Computed values

According to r2SCAN meta-GGA, V_Ni⁰ in Ni₂Ga₃ (P3̄m1, no. 164) has a total magnetic moment change ΔM upon vacancy formation of 0.00 Bohr magnetons.

According to r2SCAN+rVV10, V_Ag⁰ in Na₂AgAs (Cmcm, no. 63) has a total magnetic moment change ΔM upon vacancy formation of 0.97 Bohr magnetons.

According to r2SCANh, V_Cd⁰ in Cd₂Zn₂PS₂Br (P222₁, no. 17) has a total magnetic moment change ΔM upon vacancy formation of 0.00 Bohr magnetons.

According to r2SCAN+rVV10, V_Pt⁰ in Rh₃Pt₃Sn₂Bi₄ (P3̄m1, no. 164) has a total magnetic moment change ΔM upon vacancy formation of 0.00 Bohr magnetons.

According to r2SCAN meta-GGA, V_La⁰ in La₂AuSb₄ (P4̄m2, no. 115) has a total magnetic moment change ΔM upon vacancy formation of 0.00 Bohr magnetons.

At the r2SCAN+rVV10 level, V_Br⁰ in Li₄Sr₂SbTe₂Br (P3m1, no. 156) shows a total magnetic moment change ΔM upon vacancy formation of 0.00 Bohr magnetons.

According to r2SCAN meta-GGA, V_O⁰ in Pt₃Sc₄GeO₁₄ (R3̄m, no. 166) has a total magnetic moment change ΔM upon vacancy formation of 0.00 Bohr magnetons.

According to r2SCAN meta-GGA, a neutral Co vacancy in Mn2Co2NiRhSn2 (P-4m2) has a total magnetic moment change ΔM upon vacancy formation of -2.52 Bohr magnetons.

At the r2SCAN meta-GGA level, V_Cu⁰ in K₆Cu₃MnTa₂Se₄S₈ (Fddd, no. 70) shows a total magnetic moment change ΔM upon vacancy formation of -0.98 Bohr magnetons.

At the r2SCAN meta-GGA level, V_O⁰ in GaRh₂O₆ (P4₂/mnm, no. 136) shows a total magnetic moment change ΔM upon vacancy formation of 0.47 Bohr magnetons.

At the r2SCAN meta-GGA level, V_N⁰ in MnTh₂N₃ (Immm, no. 71) shows a total magnetic moment change ΔM upon vacancy formation of 0.00 Bohr magnetons.

According to r2SCAN+U, a neutral O vacancy in Li6MnO4 (P42/nmc) has a total magnetic moment change ΔM upon vacancy formation of 0.00 Bohr magnetons.

According to r2SCAN+rVV10, V_Te⁰ in KBiTeS (P2₁/c, no. 14) has a total magnetic moment change ΔM upon vacancy formation of 0.00 Bohr magnetons.

According to r2SCAN meta-GGA, V_Se⁰ in Li₄Mg₂SiSe₂ (P3̄m1, no. 164) has a total magnetic moment change ΔM upon vacancy formation of 0.00 Bohr magnetons.

According to r2SCAN+rVV10, V_Te⁰ in Ca₄Zn₄As₂Te₃Se₂ (P3̄m1, no. 164) has a total magnetic moment change ΔM upon vacancy formation of 0.91 Bohr magnetons.

According to r2SCAN+rVV10, V_Te⁰ in Tm₁₁Sb₂Te₂₀ (P2/m, no. 10) (remark: 4f moments left out) has a total magnetic moment change ΔM upon vacancy formation of 0.00 Bohr magnetons.

At the r2SCAN meta-GGA level, a neutral Cu vacancy in Cu21W11Se4S40 (C2) shows a total magnetic moment change ΔM upon vacancy formation of 0.00 Bohr magnetons.

At the r2SCAN meta-GGA level, a neutral Ta vacancy in LiMgTaO4 (P4122) shows a total magnetic moment change ΔM upon vacancy formation of 1 Bohr magnetons.

According to r2SCAN meta-GGA, V_O⁰ in Tb₂Ge₂O₇ (C2/m, no. 12) (remark: 4f moments left out) has a total magnetic moment change ΔM upon vacancy formation of 0.00 Bohr magnetons.

According to r2SCAN meta-GGA, V_N⁰ in MnU₂N₄ (I4/mmm, no. 139) has a total magnetic moment change ΔM upon vacancy formation of 0.00 Bohr magnetons.

At the r2SCAN meta-GGA level, V_O⁰ in Ba₈HfIr₄Ta₃O₂₄ (Pm3̄m, no. 221) shows a total magnetic moment change ΔM upon vacancy formation of 0.47 Bohr magnetons.

At the r2SCAN meta-GGA level, V_Fe⁰ in Fe₃CoAlSi₃ (R3, no. 146) shows a total magnetic moment change ΔM upon vacancy formation of -1.75 Bohr magnetons.

At the r2SCAN+rVV10 level, V_Ag⁰ in K₄AgBiSe (Imma, no. 74) shows a total magnetic moment change ΔM upon vacancy formation of 1 Bohr magnetons.

At the r2SCAN meta-GGA level, a neutral N vacancy in Li25Zr12CN23 (P1) shows a total magnetic moment change ΔM upon vacancy formation of 0.00 Bohr magnetons.

At the r2SCAN meta-GGA level, Vac_Mg⁰ in Mg₁₁V₁₀O₂₁ (C2/m, no. 12) shows a total magnetic moment change ΔM upon vacancy formation of 0.26 Bohr magnetons.

According to r2SCAN meta-GGA, a neutral Fe vacancy in FePt8 (I4/mmm) has a total magnetic moment change ΔM upon vacancy formation of -6.48 Bohr magnetons.

At the HSE06 hybrid DFT level, V_O⁰ in orthorhombic LaGaO₃ (Pnma, no. 62) shows a total magnetic moment change ΔM upon vacancy formation of 0.00 Bohr magnetons.

At the r2SCAN meta-GGA level, V_N⁰ in Hf₂₆Nb₂Mo₄C₁₉N₁₃ (Pmmm, no. 47) shows a total magnetic moment change ΔM upon vacancy formation of 0.00 Bohr magnetons.

According to r2SCAN meta-GGA, V_Ga⁰ in MgRh₂Ga (P4/mmm, no. 123) has a total magnetic moment change ΔM upon vacancy formation of 0.00 Bohr magnetons.

At the r2SCAN+U level, V_O⁰ in Ba₂TiO₄ (P2₁/c, no. 14) shows a total magnetic moment change ΔM upon vacancy formation of 0.00 Bohr magnetons.

According to r2SCAN+rVV10, V_N⁰ in AlCr₂N₃ (P3̄m1, no. 164) has a total magnetic moment change ΔM upon vacancy formation of 1 Bohr magnetons.

At the r2SCAN+U level, a neutral O vacancy in CoHf4(AsO4)6 (R-3) shows a total magnetic moment change ΔM upon vacancy formation of 0.00 Bohr magnetons.